Calculations on gaseous LaCp2Br⁺ (doublet, cation of: bromobis(cyclopentadienyl)lanthanum) with ωB97X-D3(BJ) yield a La partial atomic charge (Hirshfeld) of 0.77 e, a least positive Hirshfeld charge on one cyclopentadienyl ligand of 0.00 e, a most positive Hirshfeld charge on one cyclopentadienyl ligand of 0.44 e, a Br partial atomic charge (Hirshfeld) of -0.21 e, a Hirshfeld spin density on La of 0.04 and a lowest Hirshfeld spin population on one cyclopentadienyl ligand of 0.01.